Calculated properties

r²SCAN with HSE06's shift predicts that amorphous In12Ge11Te77 (remark: a learned potential made the glass) has a real part of the refractive index at 1550 nm of 4.535.
r²SCAN with HSE06's shift predicts that amorphous Ga0.28Ge0.28Se0.44 (remark: a learned potential made the glass) has a real part of the refractive index at 1550 nm of 3.440.
r²SCAN with HSE06's shift gives amorphous Ge0.31Se0.5S0.19 (remark: a learned potential made the glass) a real part of the refractive index at 1550 nm of 2.279.
r²SCAN with HSE06's shift gives amorphous Ga0.25Te0.67Se0.08 (remark: a learned potential made the glass) a real part of the refractive index at 1550 nm of 3.984.